| crystal | space group | functional | result |
|---|---|---|---|
| Fe₄Al₉ | P4/mmm | r²SCAN | density ρ 3.95 g/cm^3; energy above the lowest-energy combination of other phases 123 meV per atom; E_coh 4.04 eV per atom; DOS at EF 0.37 per eV per atom |
| Co2NiB2 | Cmmm | r²SCAN | magnetic moment 0.37 μ_B/atom |